Calculated properties

formula & symmetry & functional & result \\
\hline
orthorhombic NbNiRuIr & Pmmm, no. 47 & r2SCAN meta-GGA & electrons per atom (filled shells, Ir 5d) 7.9; band centre from the Fermi level (filled shells, Ir 5d) -3.58 eV \\
RbCmS4 & P4/nbm & r²SCAN+rVV10 & electrons per atom (filled shells, Rb 4p) 6.0; band centre from the valence band top (filled shells, Rb 4p) -11.18 eV; electrons per atom (filled shells, Cm 6d) 2.0; electrons per atom (filled shells, Cm 5f) 7.1; band centre from the valence band top (filled shells, Cm 5f) -2.90 eV; electrons per atom (filled shells, S 3p) 4.5 \\